Compound, System, Theory, Remark, IR intensity per cell from the dynamic dipole normal to the surface [km/mol]
otherwise H-covered Si(110), "band of the bend of SiH bonded to Si (one mode per cell) at the reacting site after the step Si2H5* → SiH* + SiH4(g) (at two bonded surface atoms (Si-Si2H5 and Si-H)), 1.3 nm² cell", rev-vdW-DF2, not checked against measurements; the product may have lower forms, 0.6
low-cristobalite SiO2(101) (single-silanol coverage: 4.9 nm⁻²), "band of the bend of OH bonded to Hf (2 modes per cell) at the reacting site before the step Hf-O-H* + SiH3(NiPr2) → Hf-O-SiH3* + HNiPr2 (earlier: HfCl4 binds at O-H and loses Cl as HCl, then H2O replaces the grafted group's Cl with OH, releasing HCl (three times)), simulation cell of 1.6 nm²", rev-vdW-DF2, "not checked against measurements; less sure, as it couples to atoms that were held", 4.1